Within rev-vdW-DF2, Ti4P3 in I-43d is found to have a shortest P-Ti distance of 2.455 Å and a shortest Ti-Ti distance of 2.861 Å.